| formula | space group | system | method | remark | result | expt. |
|---|---|---|---|---|---|---|
| Ge$_3$Si$_3$N$_8$ | P-6, #174 | neutral vacancy on the Si sublattice (V$_{Si}$), supercell size: 28 atoms | r²SCAN | - | calculated maximum bandgap in the neighbourhood of the Fermi energy 2.081 eV; calculated HOMO-LUMO energy gap ΔE$_{HL}$ 0.000 eV | - |
| TiNbRu$_4$Al$_2$ | P4/mmm, #123 | neutral Ti-on-Al antisite defect (Ti$_{Al}$) (site 2 of 2), 32-atom simulation cell, with respect to the elemental phases | GGA-PBEsol | - | formation energy -0.11 eV | - |
| InAlO$_3$(100) | C2/m, #12 | 18.9 Å slab | GGA-PBEsol | - | average nearest-neighbour interatomic distance 1.852 Å; slab thickness between the outermost nuclei 16.77 Å; minimum distance between any two atoms 1.758 Å | - |
| Ta$_2$O$_5$ | Pmmn, #59 | Hf at the Ta position (Hf$_{Ta}$), Hf doping level: 12.5% | GGA-PBEsol | - | lattice parameter along the a axis 3.859 Å; lattice parameter b 13.09 Å; c 3.883 Å; average distance from the dopant site to its 6 nearest neighbors 2.059 Å; ΔV/V (per-atom volumes) 1.331 % | - |
| Zr$_2$GeSiO$_8$ | I-4, #82 | Ta at the Zr position (Ta$_{Zr}$) (site 1 of 2), 1/8 substitution | GGA-PBE | - | net spin magnetic moment per cell 1 Bohr magnetons; largest local magnetic moment (spin contribution) 0.629 Bohr magnetons | - |
| CeNi2SiGe | I4mm | - | SevenNet-l3i5 (machine-learned potential) | - | G$_{Hill}$ 45.67 GPa; E$_{VRH}$ 121.9 GPa; C11 191.2 GPa; C12 69.89 GPa; C13 103.6 GPa; C33 171.2 GPa | - |
| Al$_3$InN$_4$ | Pm-3m, #221 | neutral O interstitial (O$_{i}$), 32-atom simulation cell, with respect to the elemental phases | SevenNet-0 (machine-learned potential) | - | formation energy -0.78 eV | - |
| CoNi$_2$Cu$_3$(110) | Pmmm, #47 | 8.2 Å slab | MACE-MPA-0 (machine-learned potential) | - | surface energy γ 1.65 J m-2 | - |
| SnPbSi2O8 | Pm | - | GGA-PBEsol | - | directional harmonic mean hole mass ⟨1/m$_h$*⟩⁻¹ 2.755 mₑ | - |
| ZrTiO$_4$(100) | Pmn2$_1$, #31 | 5.8 Å slab | GGA-PBEsol | - | ionisation energy 7.54 eV | - |
| FeB-type LaSi(010) | - | 5.9 Å slab | PBE+D4 | - | work function Φ 3.03 eV | - |
| cubic CdS(110) | F-43m, #216 | 10.3 Å slab | HSE06@PBE | - | calculated electronic band gap 2.42 eV | bulk CdS (zincblende, F-43m): band gap 2.4 eV (300 K, direct) |
| GaAl$_2$(001) | C2/m, #12 | 9.4 Å slab | GGA-PBE | - | work function Φ 3.98 eV | - |
| V$_5$B$_2$Si T2 phase | - | - | LAK | doubtful: it includes the strain energy of another functional's geometry | heat of formation -0.74 eV/atom | - |
| Pt$_2$GeSi | Pmma, #51 | - | GGA-PBE | - | mean atomic volume 15.6 Å3/atom | - |
| GaAl$_2$As$_3$(11-20) | P3m1, #156 | 10.1 Å slab | GGA-PBE | - | electron affinity χ 4.23 eV | - |